Computed values

Formula	Space group	Functional	Shear modulus (Hill average) [GPa]	Young's modulus (Hill average) [GPa]	Elastic constant C11 [GPa]	Elastic constant C12 [GPa]	Elastic constant C13 [GPa]	Elastic constant C33 [GPa]
Mn2LaGeSi	#107	PET-OMat-S (machine-learned potential)	58.96	148.1	163.8	80.58	75.89	126.6
TiSrH4	#166	PET-MAD-S 1.6 (machine-learned potential)	44.62	109.2	110.3	35.00	39.01	152.0